Simulation summary

At the HSE06 ΔSCF on r2SCAN+rVV10 geometries level, a surface Hf atom (bonded to 4 F and 4 O; 2.2 Å below the adsorbate-free surface's top heavy atom; one of 2 alike) beside intact adsorbed benzotriazole on fluorinated monoclinic HfO2(-111), with 18.3 F per nm² (coverage 0.76 per nm²) (remark: its lab check passed, but had no case like this; the surface is metastable, as it has a lower form; a bond of the surface opens; less sure for a transition metal in a compound) shows a Hf 4f7/2 chemical shift referenced to the substrate's own Hf 4f7/2 line of 0.91 eV.